Calculated properties

C8H10Br2MnN4O2 (C2/c) | r²SCAN+rVV10 and HSE06 | electronic contribution to the dielectric constant: 3.04 | lattice contribution to the static dielectric constant: 1.94 | refractive index n: 1.74 | optical anisotropy Δn: 0.121 | R (below E$_{g}$): 0.073 | electronic dipole polarizability: 29.0 Å³ per formula unit
H6 Li2 O6 Pt1 (P-3) | r²SCAN and r²SCAN+rVV10 | electronic contribution to the dielectric constant: 3.43 | lattice contribution to the static dielectric constant: 4.78 | refractive index n: 1.85 | optical anisotropy Δn: 0.087 | R (below E$_{g}$): 0.089 | electronic dipole polarizability: 11.6 Å³ per formula unit
α-Y$_{2}$Si$_{2}$O$_{7}$ (P-1) | hybrid DFT (HSE06) | electronic contribution to the dielectric constant: 3.17 | refractive index n: 1.78 | optical anisotropy Δn: 0.032 | R (below E$_{g}$): 0.079 | electronic dipole polarizability: 13.2 Å³ per formula unit; vs lab value: Y2Si2O7 (phase not stated): refractive index 1.738 (at 589 nm, middle principal value)
Cs2 Se3 Zr1 (Cmcm) | hybrid DFT (HSE06) | electronic contribution to the dielectric constant: 4.45 | refractive index n: 2.11 | optical anisotropy Δn: 0.374 | R (below E$_{g}$): 0.127 | electronic dipole polarizability: 28.2 Å³ per formula unit